Calculated properties

* SnPSe3 (P21/c, monoclinic), S substituting for Se (SSe) (site 2 of 3), substitution level 1/24: r²SCAN0 calculated largest E_g near the Fermi energy 3.273 eV, calculated ε(lowest unoccupied) − ε(highest occupied) 3.273 eV [measured: undoped SnPSe3 (P21/c): band gap = 1.73 eV (single crystal)]
* LaFe2Si (R-3m): r²SCAN lattice parameter along the a axis 4.103 angstrom, lattice constant c 15.49 angstrom, theoretical density 6.150 g/cm³, average distance from each atom to its closest neighbor 2.510 angstrom, shortest interatomic contact 2.387 angstrom
* intermetallic MnFe3 (P63/mmc, hexagonal): GGA-PBEsol (remark: doubtful; without LO-TO splitting) ω_max(Γ) 316 1/cm
* Ba4In2O (barium indium oxide) (P21/m, monoclinic), neutral In antisite on the Ba site (InBa) (site 1 of 3), 28-atom supercell, elemental reference states: r²SCAN formation energy 1.39 eV
* Cs2Ca2AsSb (P4mm, tetragonal): r²SCAN lattice parameter along the a axis 5.316 angstrom, lattice constant c 8.602 angstrom, theoretical density 3.706 g/cm³, average distance from each atom to its closest neighbor 3.319 angstrom, mean As–neighbor distance (4 nearest neighbors) 3.003 angstrom
* intermetallic Pt2Sn3 (P63/mmc, hexagonal), Lu substituting for Sn (LuSn) (10-fold site), with 16.7% lutetium: r²SCAN lattice parameter along the a axis 4.392 angstrom, lattice constant c 13.05 angstrom, doped-site bond distance d_avg, averaged over the 10 nearest neighbours 3.074 angstrom, change in average atomic volume 0.906 %
* Na2In2SiS6 (Cc, monoclinic): HSE calculated largest E_g near the Fermi energy 3.485 eV, calculated ε(lowest unoccupied) − ε(highest occupied) 3.485 eV [measured: band gap = 3.27 eV (monoclinic)]
* intermetallic Zr4ZnIn (110) (C2/m, monoclinic), film thickness 3.6 Å: GGA-PBEsol (remark: doubtful) average DOS within approximately ±0.2 eV of the Fermi level 1.008 states/eV per atom